DFT results

Calculations on a Zn atom (bonded to 4 O; 2.84 Å from the defect) at an O vacancy (charge 0; the missing O was bonded to 1 In, 1 Ga and 2 Zn; nearest metals In at 1.7 Å, Ga at 1.7 Å, Zn at 2.4 Å, Zn at 2.8 Å and In at 3.6 Å) in glassy InGaZnO4 with HSE06 on r2SCAN geometries (remark: such values missed their lab check; a learned potential made the glass) yield a C_Q(⁶⁷Zn) of 27.6 MHz.